Calculated properties

We ran RPBE ΔSCF on r2SCAN+rVV10 geometries on a surface Cu atom (bonded to 9 Cu, and to F of the adsorbate; 0.1 Å above the adsorbate-free surface's top heavy atom; one of 3 alike) beside intact adsorbed GeF4 on adsorbate-free Cu(111) (θ = 1.14 nm⁻²) (remark: its lab check passed, but had no case like this; at best metastable, as a reacted form is lower) and found that its core-level Cu 2p3/2 binding energy (from the Fermi level, calibrated to one measured line) is 932.32 eV and its core-level Cu 2p3/2 binding-energy shift (relative to the substrate's own line) is -0.49 eV.
We ran r2SCAN (VASP) on Bi_Ge at the (111) intrinsic stacking fault in germanium (Fd-3m) (q = 0, including its carrier, as in heavily doped material) and found that its Bader charge of Bi (on the site nearest the fault plane) is 0.1 e, its shortest Bi-Ge distance (on the site nearest the fault plane) is 2.706 Å, its displacement of Bi off its site (on the site nearest the fault plane) is 0.00 Å, its Bader charge of Bi (far from the fault) is 0.0 e, its shortest Bi-Ge distance (far from the fault) is 2.697 Å and its displacement of Bi off its site (far from the fault) is 0.00 Å.
When the reaction Zr(CH3)3* + F* → ZrF(CH3)3(g) at the added Zr atom (originally bonded to 6 F) on β-ZrF4(100) with one added ZrF4 unit (1.54 nm² cell) is calculated with rev-vdW-DF2//r2SCAN+rVV10 (remark: not checked against measurements), the desorption energy of the etch product is 1.29 eV.
We ran r2SCAN+rVV10 on the reaction Hf-N + H2O → Hf-OH + H-N of one molecule with one Hf-N bond in amorphous phase of Hf2Si2O5N2 (one selected typical bond of 2.08 Å, first shell of 5 O + 2 N around the attacked Hf and 1 Si + 2 Hf around the departing N, where the angles to the bond are 106° and 122°) (remark: not checked against measurements; a learned potential made the glass; other bonds change too; the search is unsure in glasses with a metal) and found that its energy of the molecule beside the bond before it reacts (relative to the free gas and the empty glass) is -0.89 eV.
We ran r2SCAN+rVV10 on the reaction Al(iBu)3 → C12H26Al* + H* (by C-H scission; Al(iBu)3 = triisobutylaluminium) on clean tungsten (110) surface (1.48 nm² surface unit cell) and found that its Bader charge of the reacting W atom at the transition state is 0.23 e, its Bader charge of the reacting C atom at the transition state is -0.89 e and its Bader charge of the reacting H atom at the transition state is -0.26 e.
We ran r2SCAN+rVV10 on RuO4 adsorbed on a full inhibitor layer of butylphosphonic acid (bound by BuPO3H2 → PC4H10O3* + ½ H2; 5.7 per nm²) on bare Ru(0001) (1.57 nm² cell) (remark: the adsorbed precursor is ionized, so this holds only at about one per cell; the reference layer relaxed to a lower form) and found that its shortest distance from the molecule's O to an inhibitor's H is 2.33 Å, its height of the precursor's Ru above the undisturbed layer's top heavy atom is 0.5 Å and its net Bader charge of the adsorbed molecule is -0.61 e.
When the reaction Ru(dmbd)(CO)3 → Ru(dmbd)(CO)2* + CO* (Ru(dmbd)(CO)3 = tricarbonyl(2,3-dimethylbutadiene)ruthenium) at a full inhibitor layer of butanethiol (bound by BuSH → C4H9S* + ½ H2; 5.6 per nm²), less one molecule per cell, on pristine (100) surface of TiN (1.78 nm² surface unit cell) is calculated with r2SCAN+rVV10 (remark: not checked against measurements; a spectator ligand has slipped on or left its metal; from a constrained structure, not a true saddle; other bonds change too; the inhibitors move aside, over an unknown barrier; the reference layer relaxed to a lower form), the transition-state energy (relative to the separated reactants) is 2.23 eV and the shift of the transition-state energy by the inhibitor (inhibited less uninhibited surface, each at its best site) is 3.22 eV.
When the reaction Ru(tmm)(CO)3 → Ru(tmm)(CO)2* + CO* (Ru(tmm)(CO)3 = tricarbonyl(trimethylenemethane)ruthenium) on clean platinum (111) surface (surface cell area 1.07 nm², p = 10 Pa) is calculated with transition-state theory on optB88-vdW//r2SCAN+rVV10 (remark: r2SCAN+rVV10 missed its lab check on sticking probabilities; its electronic state is in doubt; the adsorbed molecule has a nearly broken bond), the log10 of the rate constant of the reaction from the adsorbed state in s⁻¹ (250 °C) is 10.5.
We ran DD-RSH-CAM on Mg on Si's site in Si2CN4 (Aea2) and found that its highest stable charge is 4 e and its lowest stable charge is -2 e.
We ran transition-state theory on optB88-vdW//r2SCAN+rVV10 on MoO2Cl2 adsorbed on a full inhibitor layer of HCOOH (bound by HCOOH + OH* → CHO2* + H2O; 4.5 per nm²) on amorphous Al2O3 with 7.2 OH/nm² (surface cell area 1.11 nm², p = 10 Pa) (remark: not checked against measurements; one patch of a glass that a learned potential made; the slab has a lower form; with estimated vibrations) and found that its log10 of the equilibrium fractional coverage by the intact molecule, ignoring reactions (400 °C) is -5.9.
When La–Ti co-doped polar o-phase HfO2 (Pca2_1) with La on 12.5% and Ti on 6.25% of cation sites, compensated by vacancies on 3.12% of O sites (at zero stress, single quasirandom Hf26La4Ti2O62 supercell without domain walls, tensor axes: 1 long axis, 3 along P (P = 0 in fluorite)) is calculated with LDA (remark: not checked against measurements; the polar phase is strongly distorted; uncertain, as one strain is very soft; functionals disagree widely), the piezoelectric constant d33 is -0.6 pm/V.
When the band of the Si-Si stretch of SiH3 bonded to Si (one mode per cell) at the reacting site after the step Si2H6(g) → Si2H5* + H* (at neighbouring atoms of two dimers in one row (bare Si and bare Ge)) on clean, 2×1-reconstructed (001) face of silicon (2.4 nm² supercell) is calculated with PBEsol (remark: the product may have lower forms), the harmonic wavenumber is 414 cm-1.
We ran B3LYP-D4/C-PCM on the sixth transition state in the aqueous cleavage of the Si-N bond of Si(NHSiH3)2(OH)-NHSiH3 (a cluster model of silicon nitride) by water (helped by H3PO4) (3 further explicit waters, etchant at 1 mol/L, associative path; at this point: Si-N breaks) and found that its Si-N distance (bond to the leaving group) is 2.506 Å and its magnitude of the imaginary frequency is 146 cm-1.
When a hydrogen atom occupying an arsenic lattice site (H(As)) in AlIn3As4 (P-43m) (chemically ordered alloy) is calculated with DD-RSH-CAM, the distance from the H atom to its nearest neighbour, Al (charge 0) is 1.61 Å and the displacement of the H atom from the lattice site (charge 0) is 1.08 Å.
When trichloro(cyclopentadienyl)hafnium adsorbed on Cu2O(100) with bridging OH at an areal density of 5.6/nm², standing in for copper's native oxide (1.43 nm² surface unit cell) is calculated with rev-vdW-DF2//r2SCAN+rVV10 (remark: not checked against measurements; includes a rearrangement of the surface), the molecular adsorption energy (negative if bound) is -1.06 eV.
When the etch step *TiCl2 + *O + HF(g) + HF(g) → *TiCl2-F + *O-H + HF(g) (HF splitting its H-F bond over TiCl2 and O, with a second HF as the proton's relay) on chlorinated rutile TiO2(110), with 2.6 terminal Cl and 2.6 bridging Cl per nm² (at a site where one Ti atom starts bonded to O at 1.83, O at 1.84, O at 1.96, O at 2.01, Cl at 2.47, Cl at 2.50 Å, 1.15 nm² cell) is calculated with r2SCAN+rVV10 (remark: not checked against measurements; includes the strain of a crowded layer; other bonds change too; sensitive to the slab's thickness; the product isn't quite the equation's), the reaction energy (from the separated reactants to the separated products) is -0.64 eV, the reaction energy (from the separated reactants to the adsorbed products, before desorption) is -1.74 eV and the desorption energy of the gaseous product is 1.10 eV.
We ran r2SCAN on HSE06 geometries on an oxygen–silicon divacancy (V(O)–V(Si)) in low quartz (silicon(IV) oxide) (charge +1, spin 1/2, about C1 symmetry, nucleus: O with 2 Si at 1.71 to 1.72 Å, part of the defect, 2.93 Å from the atom with the most spin) (remark: this charge is never the stable one) and found that its quadrupole coupling eQVzz/h of ¹⁷O is -7.75 MHz and its net spin on the atom (in its Voronoi cell) is 0.010 electrons.
When interstitial oxygen near the interface between amorphous Al2O3 and the underlying amorphous InGaZnO4 (1.5 Å from interface 1 in a-InGaZnO4, bonded to 1 O for q = +2 and to 1 Al + 1 Ga for q = -2) is calculated with HSE06 (remark: one site in one model; includes a wider rearrangement of the stack; not converged with the cell's size; its depth differs with its charge; this method missed its lab check), the effective correlation energy U (charge 0) is 0.47 eV.
When Mn single atom + V_S(top) in free-standing 1T-PtS2 monolayer is calculated with rev-vdW-DF2 on r2SCAN+rVV10 geometries (remark: the same calculation in r2SCAN+rVV10 missed its lab check; a lower state that displaces an atom of the sheet isn't counted), the binding energy (at its deepest site, against the free atom, positive if bound) is 3.78 eV and the energy relative to an adatom on the pristine sheet (at its deepest site) is -1.08 eV.
We ran scalar-relativistic PBE0 on an isolated neutral Cr–Zn atom pair (head-on impact, CM-frame energies, lowest electronic state obtained) (remark: not checked against measurements) and found that its distance of closest approach (at 1000 eV) is 0.525 Å and its distance of closest approach (at 3000 eV) is 0.3697 Å.
When AlH3(N(CH3)3) adsorbed on Al-terminated RuAl(100) precovered with 14.9 Al per nm² (1.07 nm² cell) is calculated with RPBE//rev-vdW-DF2 (remark: the same calculation in rev-vdW-DF2 missed its lab check on clean surfaces; a bond is so stretched that an adsorbate may be little more than its pieces; an adsorbed state may be short-lived; the layer is metastable), the adsorption energy (negative if bound) is -0.32 eV and the change in adsorption energy from the clean surface (positive if weaker) is 0.96 eV.
When the reaction O-H* + HfCl4 → O-HfCl3* + HCl at a full inhibitor layer of aniline (bound by aniline + OH* → C6H6N* + H2O; 4.3 per nm²), less one molecule per cell, on amorphous InGaZnO4 with 6.9 OH per nm² (1.16 nm² cell) is calculated with rev-vdW-DF2//r2SCAN+rVV10 (remark: not checked against measurements; one patch of a glass that a learned potential made; the slab has a lower form), the reaction energy (from the separated reactants to the separated products) is -0.22 eV.
We ran ωB97M-V//ωB97X-D3(BJ) on gaseous TaFCl⁺ (triplet, cation of: chlorofluorotantalum) (remark: the singlet is spin-contaminated, so the true gap is probably about twice this) and found that its electronic energy of the singlet relative to the triplet is 0.16 eV.
When w-Al0.75Sc0.25N:Ga with Ga at 8.33% of cation sites (film orientation (0001), -3% biaxial strain, single quasi-random Al32Sc12Ga4N48 supercell, lowest unconstrained path located for switching 48 formula units) is calculated with PBEsol (remark: not checked against measurements), the switching barrier is 83.5 meV per formula unit.